Computed values

compound & space group & method & remark & result \\
\hline
L12 FeNi₃(111) surface & #221 & PET-MAD, on structures that it relaxed and DFT didn't & on (111), next to Fe & H₂ dissociation barrier from the adsorbed state, with energies and relaxed structures from a machine-learned interatomic potential 0.00 eV; MLIP transition-state energy for H₂ dissociation on MLIP-relaxed structures -0.85 eV \\
B₂Se₇Tl₂ & #15 & G0W0@r2SCAN & - & theoretical direct–fundamental quasiparticle gap difference (G₀W₀, electron–hole interaction neglected) 0.09 eV \\